crystal & system & theory & remark & entropy of sublimation at 298 K and 1 bar [J/(mol K)] \\
\hline
sublimation 1/2 Al2(C7H13N2)2(Me)4(s) → AlC9H19N2(g) (C7H13N2 has SMILES CC(C)[N-]C1=NCCC1) & molecular crystal, SG P21/c, 2 f.u./primitive cell & rev-vdW-DF2 & this method missed its lab check on differences between like compounds; probably too high, as the crystal has no thermal expansion or disorder & 262 \\
solid Ni(S2CNEt2)2 & molecular crystal, SG P21/c, 2 f.u./primitive cell & rev-vdW-DF2 & this method missed its lab check on differences between like compounds; probably too high, as the crystal has no thermal expansion or disorder & 249 \\